Simulation summary

Formula, Space group, Theory, Calculated band gap [eV]
monoclinic CaAuZn2, "P21/m, no. 11", r2SCAN, 0.00